| formula | space group | case | theory | remark | result |
|---|---|---|---|---|---|
| tetragonal Zr5Ni4Al | P4/m, #83 | structure optimized with r2SCAN | r2SCAN + SOC + Boltzmann transport with a constant relaxation time | the same calculation in r2SCAN missed its lab check on Hall coefficients for a constant mean free path | 295 K ordinary Hall coeff. (low field, B along a, − for electrons, + for holes) 2.91 ×10⁻¹⁰ m³/C; initial slope dρ_H/dB of the ordinary Hall resistivity at 295 K for B ∥ c (negative if electron-like) 3.94 ×10⁻¹⁰ m³/C; directionally averaged low-field Hall coefficient R0 at T = 295 K 3.25 ×10⁻¹⁰ m³/C |
| orthorhombic Mo3CoB3 | Cmcm, #63 | crystal structure from r²SCAN, cell edges a, b, c in order of increasing length | HSE06 + Boltzmann transport with a constant mean free path | the same calculation in r2SCAN missed its lab check; a component's sign depends on the scattering that is assumed | 295 K ordinary Hall coeff. (low field, B along a, − for electrons, + for holes) 0.308 ×10⁻¹⁰ m³/C; ordinary RH (B ∥ b, B → 0, 295 K) -0.544 ×10⁻¹⁰ m³/C; initial slope dρ_H/dB of the ordinary Hall resistivity at 295 K for B ∥ c (negative if electron-like) -6.53 ×10⁻¹⁰ m³/C; directionally averaged low-field Hall coefficient R0 at T = 295 K -2.25 ×10⁻¹⁰ m³/C |
| half-Heusler MgCuBi | F-43m | r2SCAN structure | r2SCAN + Boltzmann transport with a constant mean free path | this method missed its lab check; the bands' parts of the mean Hall coefficient nearly cancel, so unequal scattering could change even its sign | low-field Hall coefficient R0 at T = 295 K 1.53 ×10⁻¹⁰ m³/C |
| LuNi2 Laves phase | - | structure optimized with r2SCAN | LAK + Boltzmann transport with a constant relaxation time | the same calculation in r2SCAN missed its lab check on Hall coefficients for a constant mean free path | low-field Hall coefficient R0 at T = 295 K 2.77 ×10⁻¹⁰ m³/C |
| orthorhombic BaAu2In2 | Pnma, #62 | r²SCAN meta-GGA geometry, axes labelled c, a, b from longest to shortest | r2SCAN + SOC + Boltzmann transport with a constant relaxation time | the same calculation in r2SCAN missed its lab check on Hall coefficients for a constant mean free path; so anisotropic that a polycrystal's value can lie far from the mean | 295 K ordinary Hall coeff. (low field, B along a, − for electrons, + for holes) 2.85 ×10⁻¹⁰ m³/C; ordinary RH (B ∥ b, B → 0, 295 K) 9.51 ×10⁻¹⁰ m³/C; initial slope dρ_H/dB of the ordinary Hall resistivity at 295 K for B ∥ c (negative if electron-like) 4.89 ×10⁻¹⁰ m³/C; directionally averaged low-field Hall coefficient R0 at T = 295 K 5.75 ×10⁻¹⁰ m³/C |
| orthorhombic K4P3 | Cmcm, #63 | crystal structure from r²SCAN, cell edges a, b, c in order of increasing length | HSE06 + Boltzmann transport with a constant relaxation time | the same calculation in r2SCAN missed its lab check on Hall coefficients for a constant mean free path; without dispersion, so weakly bound layers or chains may lie too far apart; a component's sign depends on the scattering that is assumed; so anisotropic that a polycrystal's value can lie far from the mean; numerically unsure, as it hardly conducts in one direction | 295 K ordinary Hall coeff. (low field, B along a, − for electrons, + for holes) 123 ×10⁻¹⁰ m³/C; ordinary RH (B ∥ b, B → 0, 295 K) -23.2 ×10⁻¹⁰ m³/C; initial slope dρ_H/dB of the ordinary Hall resistivity at 295 K for B ∥ c (negative if electron-like) 5.29 ×10⁻¹⁰ m³/C; directionally averaged low-field Hall coefficient R0 at T = 295 K 35.1 ×10⁻¹⁰ m³/C |
| epsilon-dititanium nitride | P42/mnm, #136 | structure optimized with r2SCAN | PBEsol + Boltzmann transport with a constant mean free path | the same calculation in r2SCAN missed its lab check; so anisotropic that a polycrystal's value can lie far from the mean | 295 K ordinary Hall coeff. (low field, B along a, − for electrons, + for holes) -2.55 ×10⁻¹⁰ m³/C; initial slope dρ_H/dB of the ordinary Hall resistivity at 295 K for B ∥ c (negative if electron-like) 10.1 ×10⁻¹⁰ m³/C; directionally averaged low-field Hall coefficient R0 at T = 295 K 1.68 ×10⁻¹⁰ m³/C |
| CsCl-type LuMg | - | structure optimized with r2SCAN | HSE06 + Boltzmann transport with a constant relaxation time | the same calculation in r2SCAN missed its lab check on Hall coefficients for a constant mean free path; the mean Hall coefficient's sign depends on the scattering that is assumed | low-field Hall coefficient R0 at T = 295 K -0.721 ×10⁻¹⁰ m³/C |
| K | Cmcm | r2SCAN structure, axes a < b < c | r2SCAN + Boltzmann transport with a constant relaxation time | this method missed its lab check on Hall coefficients for a constant mean free path; in the main functional it relaxed into a higher symmetry | 295 K ordinary Hall coeff. (low field, B along a, − for electrons, + for holes) -4.89 ×10⁻¹⁰ m³/C; ordinary RH (B ∥ b, B → 0, 295 K) -4.87 ×10⁻¹⁰ m³/C; initial slope dρ_H/dB of the ordinary Hall resistivity at 295 K for B ∥ c (negative if electron-like) -4.79 ×10⁻¹⁰ m³/C; directionally averaged low-field Hall coefficient R0 at T = 295 K -4.85 ×10⁻¹⁰ m³/C |
| LaNi2B2C | I4/mmm | r2SCAN structure | HSE06 + Boltzmann transport with a constant mean free path | the same calculation in r2SCAN missed its lab check; a component's sign depends on the scattering that is assumed | 295 K ordinary Hall coeff. (low field, B along a, − for electrons, + for holes) -1.62 ×10⁻¹⁰ m³/C; initial slope dρ_H/dB of the ordinary Hall resistivity at 295 K for B ∥ c (negative if electron-like) -0.601 ×10⁻¹⁰ m³/C; directionally averaged low-field Hall coefficient R0 at T = 295 K -1.28 ×10⁻¹⁰ m³/C |
| orthorhombic ScOsB2 | Pnma, #62 | r²SCAN meta-GGA geometry, axes labelled c, a, b from longest to shortest | PBEsol + Boltzmann transport with a constant mean free path | the same calculation in r2SCAN missed its lab check | 295 K ordinary Hall coeff. (low field, B along a, − for electrons, + for holes) -9.85 ×10⁻¹⁰ m³/C; ordinary RH (B ∥ b, B → 0, 295 K) 1.04 ×10⁻¹⁰ m³/C; initial slope dρ_H/dB of the ordinary Hall resistivity at 295 K for B ∥ c (negative if electron-like) -0.177 ×10⁻¹⁰ m³/C; directionally averaged low-field Hall coefficient R0 at T = 295 K -3.00 ×10⁻¹⁰ m³/C |
| D8m pentatungsten trisilicide | - | structure optimized with r2SCAN | PBEsol + Boltzmann transport with a constant relaxation time | the same calculation in r2SCAN missed its lab check on Hall coefficients for a constant mean free path; a component's sign depends on the scattering that is assumed | 295 K ordinary Hall coeff. (low field, B along a, − for electrons, + for holes) -2.97 ×10⁻¹⁰ m³/C; initial slope dρ_H/dB of the ordinary Hall resistivity at 295 K for B ∥ c (negative if electron-like) 0.457 ×10⁻¹⁰ m³/C; directionally averaged low-field Hall coefficient R0 at T = 295 K -1.83 ×10⁻¹⁰ m³/C |
| YRh2Ge2 | I4/mmm | r2SCAN structure | LAK + Boltzmann transport with a constant mean free path | the same calculation in r2SCAN missed its lab check; a component's sign depends on the scattering that is assumed | 295 K ordinary Hall coeff. (low field, B along a, − for electrons, + for holes) 4.81 ×10⁻¹⁰ m³/C; initial slope dρ_H/dB of the ordinary Hall resistivity at 295 K for B ∥ c (negative if electron-like) 0.469 ×10⁻¹⁰ m³/C; directionally averaged low-field Hall coefficient R0 at T = 295 K 3.36 ×10⁻¹⁰ m³/C |
| tetragonal Pt5InAs | P4/mmm, #123 | structure optimized with r2SCAN | HSE06 + Boltzmann transport with a constant relaxation time | the same calculation in r2SCAN missed its lab check on Hall coefficients for a constant mean free path; a component's sign depends on the scattering that is assumed | 295 K ordinary Hall coeff. (low field, B along a, − for electrons, + for holes) 11.2 ×10⁻¹⁰ m³/C; initial slope dρ_H/dB of the ordinary Hall resistivity at 295 K for B ∥ c (negative if electron-like) 0.183 ×10⁻¹⁰ m³/C; directionally averaged low-field Hall coefficient R0 at T = 295 K 7.50 ×10⁻¹⁰ m³/C |
| cubic nickel antimonide sulfide (NiSbS) | P213, #198 | structure optimized with r2SCAN | r2SCAN + SOC + Boltzmann transport with a constant relaxation time | the same calculation in r2SCAN missed its lab check on Hall coefficients for a constant mean free path; the mean Hall coefficient's sign depends on the scattering that is assumed; may not be converged | low-field Hall coefficient R0 at T = 295 K -9.57 ×10⁻¹⁰ m³/C |
| TiPt8 | I4/mmm | r2SCAN structure | r2SCAN + Boltzmann transport with a constant mean free path | this method missed its lab check; the mean Hall coefficient's sign depends on the scattering that is assumed; the bands' parts of the mean Hall coefficient nearly cancel, so unequal scattering could change even its sign | 295 K ordinary Hall coeff. (low field, B along a, − for electrons, + for holes) 0.066 ×10⁻¹⁰ m³/C; initial slope dρ_H/dB of the ordinary Hall resistivity at 295 K for B ∥ c (negative if electron-like) 0.073 ×10⁻¹⁰ m³/C; directionally averaged low-field Hall coefficient R0 at T = 295 K 0.069 ×10⁻¹⁰ m³/C |
| PtTe | R-3m | r2SCAN structure | r2SCAN + SOC + Boltzmann transport with a constant relaxation time | the same calculation in r2SCAN missed its lab check on Hall coefficients for a constant mean free path; without dispersion, so weakly bound layers or chains may lie too far apart | 295 K ordinary Hall coeff. (low field, B along a, − for electrons, + for holes) 1.72 ×10⁻¹⁰ m³/C; initial slope dρ_H/dB of the ordinary Hall resistivity at 295 K for B ∥ c (negative if electron-like) 2.19 ×10⁻¹⁰ m³/C; directionally averaged low-field Hall coefficient R0 at T = 295 K 1.87 ×10⁻¹⁰ m³/C |
| orthorhombic LaNi2In | Pmma, #51 | r²SCAN meta-GGA geometry, axes labelled c, a, b from longest to shortest | HSE06 + Boltzmann transport with a constant relaxation time | the same calculation in r2SCAN missed its lab check on Hall coefficients for a constant mean free path | 295 K ordinary Hall coeff. (low field, B along a, − for electrons, + for holes) 0.842 ×10⁻¹⁰ m³/C; ordinary RH (B ∥ b, B → 0, 295 K) -6.31 ×10⁻¹⁰ m³/C; initial slope dρ_H/dB of the ordinary Hall resistivity at 295 K for B ∥ c (negative if electron-like) -0.163 ×10⁻¹⁰ m³/C; directionally averaged low-field Hall coefficient R0 at T = 295 K -1.88 ×10⁻¹⁰ m³/C |
| hexagonal SnNb3S6 | P63/mcm, #193 | structure optimized with r2SCAN | PBEsol + Boltzmann transport with a constant mean free path | the same calculation in r2SCAN missed its lab check; so anisotropic that a polycrystal's value can lie far from the mean | 295 K ordinary Hall coeff. (low field, B along a, − for electrons, + for holes) 14.7 ×10⁻¹⁰ m³/C; initial slope dρ_H/dB of the ordinary Hall resistivity at 295 K for B ∥ c (negative if electron-like) 15.5 ×10⁻¹⁰ m³/C; directionally averaged low-field Hall coefficient R0 at T = 295 K 14.9 ×10⁻¹⁰ m³/C |
| m-Ni4B3 | - | r²SCAN meta-GGA geometry, axes labelled c, a, b from longest to shortest | PBEsol + Boltzmann transport with a constant mean free path | the same calculation in r2SCAN missed its lab check; a component's sign depends on the scattering that is assumed | directionally averaged low-field Hall coefficient R0 at T = 295 K 1.17 ×10⁻¹⁰ m³/C |
| orthorhombic LuZn3 | Pnma, #62 | r²SCAN meta-GGA geometry, axes labelled c, a, b from longest to shortest | PBEsol + Boltzmann transport with a constant mean free path | the same calculation in r2SCAN missed its lab check; a component's sign depends on the scattering that is assumed | 295 K ordinary Hall coeff. (low field, B along a, − for electrons, + for holes) 2.44 ×10⁻¹⁰ m³/C; ordinary RH (B ∥ b, B → 0, 295 K) 0.063 ×10⁻¹⁰ m³/C; initial slope dρ_H/dB of the ordinary Hall resistivity at 295 K for B ∥ c (negative if electron-like) 5.95 ×10⁻¹⁰ m³/C; directionally averaged low-field Hall coefficient R0 at T = 295 K 2.82 ×10⁻¹⁰ m³/C |
| orthorhombic LaNiGa2 | Cmmm, #65 | r2SCAN cell and atomic positions, with b > c > a | LAK + Boltzmann transport with a constant mean free path | the same calculation in r2SCAN missed its lab check; so anisotropic that a polycrystal's value can lie far from the mean | 295 K ordinary Hall coeff. (low field, B along a, − for electrons, + for holes) -0.415 ×10⁻¹⁰ m³/C; ordinary RH (B ∥ b, B → 0, 295 K) 0.053 ×10⁻¹⁰ m³/C; initial slope dρ_H/dB of the ordinary Hall resistivity at 295 K for B ∥ c (negative if electron-like) 3.05 ×10⁻¹⁰ m³/C; directionally averaged low-field Hall coefficient R0 at T = 295 K 0.896 ×10⁻¹⁰ m³/C |
| B2 ScAl | Pm-3m | r2SCAN structure | r2SCAN + Boltzmann transport with a constant relaxation time | this method missed its lab check on Hall coefficients for a constant mean free path | low-field Hall coefficient R0 at T = 295 K -1.96 ×10⁻¹⁰ m³/C |
| CaIr2B2 | Fddd | r2SCAN structure, axes a < b < c | r2SCAN + Boltzmann transport with a constant mean free path | this method missed its lab check; the mean Hall coefficient's sign depends on the scattering that is assumed; the bands' parts of the mean Hall coefficient nearly cancel, so unequal scattering could change even its sign; so anisotropic that a polycrystal's value can lie far from the mean | 295 K ordinary Hall coeff. (low field, B along a, − for electrons, + for holes) 17.8 ×10⁻¹⁰ m³/C; ordinary RH (B ∥ b, B → 0, 295 K) 8.05 ×10⁻¹⁰ m³/C; initial slope dρ_H/dB of the ordinary Hall resistivity at 295 K for B ∥ c (negative if electron-like) -10.4 ×10⁻¹⁰ m³/C; directionally averaged low-field Hall coefficient R0 at T = 295 K 5.17 ×10⁻¹⁰ m³/C |